Computed values

rSCAN run on AlB₂ [P6/mmm], +1% uniaxial strain along [0001], other dimensions held finished: density of states within about 0.2 eV of the Fermi level = 0.118 states/eV per atom
PBEsol run on Hf₂SnC [R3m] finished: density of states within about 0.2 eV of the Fermi level = 0.352 states/eV per atom, mean Fermi velocity = 6.194 10⁵ m/s
LDA run on SnC [Imm2] finished: volume = 15.5 Å³ per atom
MACE-MPA-0 (machine-learned potential) run on NaFeI₄ [I4̄] (remark: not the ground state; doubtful: it relaxed to a cell whose proportions differ from the given one's by over 8%; without LO-TO splitting) finished: highest zone-center phonon frequency = 212 cm⁻¹
PBEsol run on Mo₃Au₂ [I4/mmm], on the lattice of Ta3Au2 finished: density of states within about 0.2 eV of the Fermi level = 0.776 states/eV per atom
r²SCAN run on CuVN₂ [R3̄m] finished: density of states within about 0.2 eV of the Fermi level = 0.394 states/eV per atom, mean Fermi velocity = 2.405 10⁵ m/s, Drude plasma energy (mean over directions) = 2.556 eV, Drude plasma energy (in the basal plane) = 2.477 eV, Drude plasma energy (along c) = 2.706 eV, resistivity times mean free path, ρλ (mean over directions) = 20.62 10⁻¹⁶ Ω m²
HSE06 run on K2RbBiF6 [R3], +1% biaxial strain in the (11-20) plane finished: calculated smallest direct gap = 6.264 eV
r²SCAN run on NiAg₂In [I4/mmm] finished: volume = 16.3 Å³ per atom
r2SCAN+SOC run on NiSn [P2₁3] finished: density of states within about 0.2 eV of the Fermi level = 0.397 states/eV per atom
r²SCAN run on TiOs [R3̄m] finished: density of states within about 0.4 eV of the Fermi level = 0.177 states/eV per atom
HSE06 run on Cd₆SeS₃Te₂ [C2], +2.4% shear strain between [100] and [010] finished: lowest optical phonon at the zone centre (negative if imaginary) = 39.84 cm⁻¹
N12 run on ordered Ta₁.₅Nb₂.₅Au [Amm2], at 4 GPa finished: volume = 17.1 Å³ per atom
LDA run on CaScLi₂Ga₂ [P3̄m1] finished: volume = 19.4 Å³ per atom
PBEsol run on ordered TaAs₀.₂₅P₀.₇₅ [Cm] finished: formation energy = -0.92 eV per atom
DD-r2SCANH run on ordered Mg₀.₇₅Cd₀.₂₅O [Cmmm], at 5 GPa finished: calculated band gap = 5.45 eV
PET-OMat-S (machine-learned potential) run on ordered Sc₀.₄In₀.₆N [Imm2] finished: shear modulus (Hill average) = 49.12 GPa, Young's modulus (Hill average) = 130.4 GPa, Poisson's ratio (Hill average) = 0.327, longitudinal speed of sound in a polycrystal = 5.949 km/s, transverse speed of sound in a polycrystal = 3.015 km/s, elastic Debye temperature = 403.6 K